DFT results

We ran DFT (LDA) on Sc2Ti3Mn3P4 (space group Pmm2) and found that its density of states N(E) averaged over approximately EF ± 0.4 eV is 0.676 states/eV per atom, its DOS spin polarization near EF is 6.95 % and its largest single-site spin moment (m_max) is 3.169 Bohr magnetons.
We ran HSE06+D3(BJ) on Ta substituting for Nb in 3R-NbSe2 (space group R3m) (8.33% Ta) (remark: doubtful: the cells may differ in a second way, such as a distortion that only some of them made, so their differences needn't come from the stated change) and found that its density of states N(E) averaged over approximately EF ± 0.4 eV is 0.393 states/eV per atom.
When a neutral Ge interstitial in Ge9C (space group Cm) (30-atom cell) is calculated with DFT (r2SCAN), the density of states N(E) averaged over approximately EF ± 0.4 eV is 0.121 states/eV per atom.
When C_i (q = 0) in CaCu12 (space group C2/m) (26-atom cell) is calculated with DFT (PBEsol), the density of states N(E) averaged over approximately EF ± 0.4 eV is 0.344 states/eV per atom.
When NpCo2Si2 (space group I4/mmm) is calculated with DFT (r2SCAN) (remark: not the ground state), the density of states N(E) averaged over approximately EF ± 0.4 eV is 0.815 states/eV per atom, the DOS spin polarization near EF is 40.37 % and the largest single-site spin moment (m_max) is 3.321 Bohr magnetons.
We ran DFT (r2SCAN) on V_Ru (q = 0) in Mo2RuAl5 (space group P4/mmm) (32-atom cell) and found that its density of states N(E) averaged over approximately EF ± 0.4 eV is 0.593 states/eV per atom.
We ran hybrid DFT (HSE06) on P substituting for N (site 1 of 2) in Zr3CN2 (space group P-6m2) (1 in 12) (remark: doubtful: the average over energy may be far from the value at the Fermi level itself, and can even change the other way) and found that its density of states N(E) averaged over approximately EF ± 0.4 eV is 0.217 states/eV per atom.
We ran hybrid DFT (HSE06) on Hf substituting for Ir in IrAl3 (space group P63/mmc) (12.5% Hf) and found that its density of states N(E) averaged over approximately EF ± 0.4 eV is 0.131 states/eV per atom.